First-principles data

Formula, Symmetry, Case, Theory, Remark, Result
alpha-quartz O₂Si, P3₂21, "pair made of a copper interstitial and a boron atom occupying a silicon lattice site, spin state with total moment 0 μB for defect charge 0 and 1 μB for defect charge -1", r²SCAN + one-dimensional multiphonon theory with HSE06 coupling, "one charge is never the lowest (negative U); the carrier changes its orbital on the way; from an extrapolated curve; such values missed their lab check badly, and real capture can be far faster", "electron-capture cross section of the 0 charge state at 300 K, direct multiphonon process 3.8e-21 cm²"
surface step NH₃* + F* → NH₂* + HF* on the (100) face of rhodium, -, -, RPBE//rev-vdW-DF2, not checked against measurements, reaction energy with each species adsorbed separately 0.20 eV
wurtzite AlN with Sr on 4.17% of the cation sites and Zr on 4.17% of the cation sites, -, "stress-free, one quasi-random Al44Sr2Zr2N48 cell, lowest unconstrained path found for polarization reversal in 48 formula units", r²SCAN+rVV10, -, transition-state volume per cation 22.15 Å^3; c/a at the transition state 1.601; computed bandgap energy (at the transition state) 3.11 eV
F-43m BP host with carbon incorporated at 1.56% of the phosphorus lattice positions (6.7×10²⁰ cm⁻³), -, "periodically doped with neutral impurities, r2SCAN cell parameters from before doping, excluding SOC", LAK on r²SCAN geometries, the same calculation in HSE06 missed its lab check, m*_opt (holes) 0.402 m0; bare plasma energy 1.51 eV
bare (0001) surface of α-Al₂O₃, -, "band of the symmetric Mo-F stretch of F bonded to Mo (mixed with the Al-O stretch of O bonded to three Al and Mo; one mode per cell) at the reacting site after the step MoF6 → MoF5* + F*, simulation cell of 1.4 nm²", PBEsol, "not checked against measurements; the product may have lower forms; less sure, as it couples to atoms that were held; rough, from few k-points", "infrared intensity per cell, sum of the two in-plane polarizations 82 km/mol"
Ta(110) (clean surface), -, "ordered monolayer of the phosphonic acid C12H11O3P (R-PO(OH)2 → RPO3H* + ½ H2, R = biphenyl-4-yl), 2-molecule cell, 4.35 molecules/nm²", optB88-vdW on rev-vdW-DF2 geometries, this kind of calculation missed its lab check; such changes were mostly too negative; noisy by about 0.05 eV, coating-induced work function change -2.46 eV
the aqueous cleavage of the Si-H bond of SiH(NH2)2-H (a cluster model of hydrogen-rich nitride or polysilazane) by HF2⁻, -, "3 further explicit waters, etchant at 1 mol/L, a second alternative to the lowest path found, associative path", PBE0-D3(BJ)/SMD//B3LYP-D4, this method missed its lab check, Gibbs free energy of activation ΔG‡ at 25 °C for the greatest climb from the reactants or any previously reached minimum 96.8 kJ mol⁻¹
substitutional Cu–V_Ru pair diffusion along the Σ3 (112)[11̄0] symmetric tilt grain boundary in CsCl-type RuAl, -, -, r2SCAN, not checked against measurements, segregation energy relative to the same defect in bulk RuAl (negative = favourable) -0.29 eV
a-In–Ga–Zn–O with cation ratio In:Ga:Zn = 2:1:3, -, "O atom (bonded to 2 In and 2 Zn; 2.67 Å from the defect) at interstitial H (charge +1; as a hydroxyl; nearest metals Zn at 2.4 Å, Zn at 2.4 Å, In at 2.5 Å, In at 2.6 Å and In at 2.7 Å)", HSE06 on r²SCAN geometries, such values missed their lab check; a learned potential made the glass, ¹⁷O QCC (C_Q) 2.29 MHz
fluorinated (1̄11) surface of monoclinic HfO₂ with 18.3 F atoms per nm², -, "surface Hf atom (bonded to 3 O and 4 F, and to O of the adsorbate; 2.1 Å below the adsorbate-free surface's top heavy atom) beside intact adsorbed acetone, coverage = 0.76/nm2", r²SCAN on r²SCAN+rVV10 geometries, "the surface is metastable, as it has a lower form; a bond of the surface opens", "Bader effective charge of hafnium in the ground state 2.74 e; final-state partial charge on Hf from Bader analysis, including the charge of the core hole 2.91 e"
an extra Mn atom in amorphous HfSiO4, -, "charge 0, mean over cells", r2SCAN, a learned potential made the glass, Bader net charge qB of Mn at the top of the migration barrier 1.37 e; transition-state total magnetic moment for migration 5 μ_B; shortest interatomic distance to Mn at the migration transition state 1.95 Å; network deformation energy of the glass in the activated state of the diffusion hop 6.89 eV
N₃Ta₄, I4/mmm, Hᵢ migration, r²SCAN+rVV10 on rescaled r²SCAN geometries, not checked against measurements, energy barrier to diffusion parallel to the (001) plane uncorrected for zero-point vibrations 2.94 eV; diffusion barrier in the (001) plane with r2SCAN zero-point correction 3.04 eV
the gas-phase ion-pair formation e⁻ + Te(OH)(OtBu) → Te(OtBu)⁺ + OH⁻ + e⁻, -, -, r²SCAN-D4//ωB97X-D3(BJ), not checked against measurements, thermodynamic energy threshold E_thr at 0 K 8.96 eV
NTa, P6̄2m, "vacancy-assisted aluminum migration, occupying the Ta lattice site, associated with a missing Ta atom", RPBE on r²SCAN geometries, not checked against measurements; activation energies built on it missed their lab check, "migration barrier within the (001) plane 3.49 eV; upper bound on the migration barrier for three-dimensional diffusion 4.55 eV; E_saddle,max (solute hops) − E_min (solute–vacancy pair) 0.39 eV"
monoclinic O₂Zr, P2₁/c, "pair made of a fluorine interstitial and a nitrogen atom occupying an oxygen lattice site, charge -1, spin 1/2, on the O site with 3 Zr at a mean 2.09 Å, about C1 symmetry, nucleus: Zr with 6 O at 2.05 to 2.32 Å and 1 N at 2.18 Å, 2.18 Å from the atom with the most spin", r²SCAN on HSE06 geometries, this charge is never the stable one; the isotropic part is numerically unsure by about 3 MHz; the isotropic part lacks core polarization; in a test radical the isotropic part was over 25% off the all-electron value, isotropic ⁹¹Zr HFCC 10.7 MHz
H-decorated O vacancy near the interface of amorphous SiO₂ on amorphous InGaZnO₄, -, "0.1 Å deep in a-SiO₂, measured from interface 2", HSE06, one site in one model, "spin-only total magnetic moment of the supercell, charge state -2 1 μ_B; shortest bond length of the H atom, to Si, charge state -2 1.478 Å; IAO charge on the hydrogen atom (q = -2) -0.22 e; largest atomic Hirshfeld spin population, on In, charge state -2 0.37 μ_B"
Al(CH₃)₃ adsorbed on the Al-terminated Al₃Ta(110) surface pre-covered by 5.7 I nm⁻², -, A = 1.4 nm², RPBE//rev-vdW-DF2, "the same calculation in rev-vdW-DF2 missed its lab check on clean surfaces; the layer rearranges into a higher form than its reference, and a lower one may exist; it may split as it lands", ΔE_ads (negative for stable adsorption) 0.43 eV
bare (0001)-oriented Ru, -, "band of the Si-C stretch of CH3 bonded to Si (mixed with the rock of CH3 bonded to Si; the higher in wavenumber of 2 such; one mode per cell) at the reacting site after the step SiMe3* → SiMe2* + Me* (earlier: SiMe3(NMe2) dissociates at its bond to NMe2), simulation cell of 1.0 nm²", rev-vdW-DF2, such values missed their lab check in r2SCAN+rVV10; the product may have lower forms, harmonic frequency 642 cm^-1
the gas-phase dissociative ionization e⁻ + Cr(CO)4(CNMe) → Cr(CO)3(CNMe) + CO⁺ + 2 e⁻, -, CNMe: methyl isocyanide, r²SCAN-D4//ωB97X-D3(BJ), -, thermodynamic energy threshold E_thr at 0 K 15.70 eV
V_Ga near the Al₂SiO₅/GaN(0001) interface, -, "depth 0.8 Å in GaN, interface 1 = Ga-polar (0001) GaN meeting Al₂SiO₅, 3 N + 1 O nearest neighbours", r2SCAN, one site in one model; the same calculation in HSE06 missed its lab check, defect effective U parameter centered on charge state -2 0.67 eV
Al substituting for Si at the coincidence interface of tetragonal MoSi₂(110) with Ta-terminated WC-type TaN(0001), -, "areal solute density 1/0.71 nm⁻², commensurate 4:9 surface cells, θ = 0.1°, ε(TaN) = 2.8%, 2.5%", PBEsol, "the same calculation in r2SCAN missed its lab check; an idealized interface, with no sites tried inside the TaN; the conductor would break within itself first", "change in Griffith work of interfacial separation per solute atom (Rice-Wang, negative if embrittling), solute on the TaN fracture surface 1.11 eV"
"SiH₂I₂(ads) → SiHI₂(ads) + H(ads) on TaSi₂(101̄2) (Si termination, Br precoverage 7.9 nm⁻²)", -, A = 1.53 nm², harmonic transition-state theory on r²SCAN+rVV10//rev-vdW-DF2, "the same calculation in rev-vdW-DF2 missed its lab check on clean surfaces' barriers; the layer has a lower arrangement that the search missed; the surface itself rearranges; the layer rearranges into a higher form than its reference, and a lower one may exist; may include a further rebuilding of the surface; the barrier may be far too high, as the top wasn't joined to the reactant; no saddle, as the path falls straight to the products", "base-10 logarithm of the reaction probability per incident gas molecule at 300 °C, if not blocked by the layer -21.0"
amorphous InGaZnO4 with 6.9 OH per nm², -, "band of the O-H stretch of hydrogen-bonded OH bonded to two Zn (one mode per cell) at the reacting site before the step O-AlCl2* + H2O → O-AlCl(OH)* + HCl (earlier: AlCl3 monomer binds at O-H and loses Cl as HCl), 1.2 nm² cell", r²SCAN+rVV10, "such values missed their lab check in r2SCAN+rVV10; one small patch, and a learned potential made the glass", harmonic frequency 3651 cm^-1; ν̃_harm with H replaced by ²H 2658 cm^-1
isolated Hf adatom on Mo(100), -, -, r²SCAN+rVV10, this method missed its lab check on barriers; probably depends on the cell's size; the slab's magnetism may be an artefact, "Ed (hopping, easiest direction) 0.876 eV; adatom–surface atom exchange barrier, Eex 1.490 eV"